First-principles data

monoclinic zirconium(IV) oxide (#14), defect pair of calcium at the zirconium position and chlorine at the oxygen position (Ca_Zr–Cl_O), charge -2, spin 1/2, on the O site with 3 Zr at a mean 2.09 Å, about C1 symmetry, nucleus: Ca with 6 O at 2.21 to 2.45 Å and 1 Cl at 2.66 Å, part of the defect, 3.63 Å from the atom with the most spin by HSE06 (remark: the isotropic part lacks core polarization) → Ca-43 hyperfine principal value with the smallest modulus 0.08 MHz, ⁴³Ca hyperfine tensor eigenvalue of intermediate absolute value 0.14 MHz, principal ⁴³Ca hyperfine coupling largest in magnitude 0.25 MHz
α-aluminum(III) oxide (#167), defect pair of calcium at the aluminum position and fluorine at the oxygen position (Ca_Al–F_O), charge -1, spin 1/2, about C1 symmetry, nucleus: Ca with 5 O at 2.08 to 2.36 Å and 1 F at 2.09 Å, part of the defect, 3.23 Å from the atom with the most spin by HSE06 (remark: this charge is never the stable one; the isotropic part lacks core polarization) → Ca-43 hyperfine principal value with the smallest modulus -41.6 MHz, ⁴³Ca hyperfine tensor eigenvalue of intermediate absolute value -42.3 MHz, principal ⁴³Ca hyperfine coupling largest in magnitude -53.3 MHz
wurtzite gallium mononitride (#186), defect pair of calcium at the gallium position and magnesium at the gallium position (Ca_Ga–Mg_Ga), charge 0, spin 1, about C1 symmetry, nucleus: Ca with 4 N at 2.19 to 2.27 Å, part of the defect, 2.23 Å from the atom with the most spin by HSE06 (remark: the isotropic part lacks core polarization) → Ca-43 hyperfine principal value with the smallest modulus -15.8 MHz, ⁴³Ca hyperfine tensor eigenvalue of intermediate absolute value -21.7 MHz, principal ⁴³Ca hyperfine coupling largest in magnitude -28.2 MHz
monoclinic hafnium(IV) oxide (#14), defect pair of calcium at the hafnium position and a vacancy on the oxygen sublattice (Ca_Hf–V_O), charge +1, spin 1/2, on the O site with 3 Hf at a mean 2.08 Å, about C1 symmetry, nucleus: Ca with 6 O at 2.20 to 2.32 Å, part of the defect, 2.26 Å from the atom with the most spin by HSE06 (remark: this charge is never the stable one; the isotropic part lacks core polarization) → Ca-43 hyperfine principal value with the smallest modulus 0.98 MHz, ⁴³Ca hyperfine tensor eigenvalue of intermediate absolute value 2.91 MHz, principal ⁴³Ca hyperfine coupling largest in magnitude 3.01 MHz